First-principles data

PBE predicts that shandite-type SnInCo3S2 has a calculated bandgap energy of 0.2 eV.